DFT results

Task: estimate the r2SCAN result for Pca2₁ ZrO2 with 18.8% Er on cation sites, compensated by vacancies on 4.69% of O sites (stress-free, one quasi-random Zr26Er6O61 cell, single domain, axis 1 the long one and 3 along the polarization as counted from fluorite) (remark: not checked against measurements; the polar phase is strongly distorted; a more distorted form of the stress-free polar phase is lower).
Answer: piezoelectric strain constant d33 0.1 pm/V, piezoelectric strain constant d31 3.7 pm/V, piezoelectric strain constant d32 -1.8 pm/V, piezoelectric strain constant d15 5.1 pm/V, piezoelectric strain constant d24 13.9 pm/V and d33,f of a substrate-clamped film along the c axis 0.30 pm/V

Task: estimate the r²SCAN+rVV10 result for a nonpolar o-phase (Pbcn) Hf0.5Zr0.5O2 (100) film with 4 layers of metal ions and vacuum on both sides (indexed on a 4.9 × 5.7 × 5.2 Å cell, Hf and Zr in alternate planes, bare) (remark: not checked against measurements).
Answer: out-of-plane distance between metal-ion layers 1 and 2, numbered from each free surface and averaged over the two 2.449 Å and out-of-plane distance between metal-ion layers 2 and 3, numbered from each free surface and averaged over the two 2.489 Å

Q: What does transition-state theory on r²SCAN+rVV10 give for the reaction O-[C3H9Si]* + GaMe3 → O-GaMe2* + [C3H9Si]Me (GaMe3 = trimethylgallium) at a full inhibitor layer of (dimethylamino)trimethylsilane (bound by SiMe3(NMe2) + H* → SiC3H9* + C2H7N; 2.7 per nm²) on OH-terminated amorphous Al2O3 (7.2 OH nm⁻²) (1.11 nm² cell, gas at 10 Pa) (remark: not checked against measurements; one patch of a glass that a learned potential made; the slab has a lower form; with estimated vibrations)?
A: The log10 of the net turnover frequency in s⁻¹ at 150 °C, neglecting competing reactions is -16.6, the log10 of the net turnover frequency in s⁻¹ at 250 °C, neglecting competing reactions is -13.8 and the log10 of the net turnover frequency in s⁻¹ at 350 °C, neglecting competing reactions is -11.9.

Task: estimate the r²SCAN+rVV10//rev-vdW-DF2 result for the reaction IrH(PF3)3* → Ir(PF3)3* + H* on Si-terminated IrSi(011) (axes b < a < c) (remark: the same calculation in rev-vdW-DF2 missed its lab check; the top lies below the separated reactants or products).
Answer: activation energy from the adsorbed reactant -0.01 eV

Q: What does r²SCAN+rVV10 give for the band of the C-H stretch of CH2 bonded to C and N (the higher in wavenumber of 2 such; one mode per cell) at the reacting site after the step O-H* + Hf(NEtMe)4 → O-Hf(NEtMe)3* + HNEtMe on α-cristobalite SiO2(101) slab bearing 4.9 single silanols (≡Si-OH) per square nanometer of surface (1.6 nm² cell) (remark: such values missed their lab check in r2SCAN+rVV10; the product may have lower forms)?
A: The harmonic wavenumber is 3026 cm-1, the anharmonic wavenumber estimated from a Morse potential is 2896 cm-1 and the harmonic band position after H → D exchange is 2235 cm-1.

Q: What does scalar-relativistic r²SCAN give for an isolated neutral Sr–Nb atom pair (lowest electronic state found, spin-unrestricted)?
A: The number of spin-up minus spin-down electrons with the atoms 0.3 Å apart is 1, the number of spin-up minus spin-down electrons with the atoms 0.35 Å apart is 1, the number of spin-up minus spin-down electrons with the atoms 0.4 Å apart is 1, the number of spin-up minus spin-down electrons with the atoms 0.45 Å apart is 1, the number of spin-up minus spin-down electrons with the atoms 0.5 Å apart is 1 and the number of spin-up minus spin-down electrons with the atoms 0.6 Å apart is 1.

Q: What does PBEsol ΔSCF on r²SCAN+rVV10 geometries give for a surface Zn atom (bonded to 3 O, and to O of the adsorbate; 1.3 Å below the adsorbate-free surface's top heavy atom) beside reacted acetic acid (split into C2H3O2 (on Zn) and H (on O)) on hydroxylated (0001) surface of wurtzite ZnO with 5.6 bridging OH groups per nm² (coverage 0.92 per nm²) (remark: the slab has an unscreened polarization field; the slab's own field lowers the top's lines by roughly 0.2 eV against the substrate's; other products may be lower)?
A: The Zn 2p3/2 relative binding energy (substrate line set to zero) is 0.10 eV.

Q: What does r2SCAN give for a substitutional Ce impurity at the Ti site (CeTi) in rutile TiO2?
A: The Q_Bader(Ce), q = +2 is 2.40 e and the Q_Bader(Ce), q = 0 is 2.42 e.